Computed values

Task: estimate the DFT (r2SCAN) result for Ta substituting for Si at the Σ5 (310)[001] symmetric tilt grain boundary in fluorite NiSi2 (substituting for Si 1.2 Å from the boundary plane, one solute atom per 0.92 nm²) (remark: not checked against measurements).
Answer: segregation energy from its most stable form, off the lattice sites beside an empty Si site, in bulk NiSi2 (negative if bound) -0.33 eV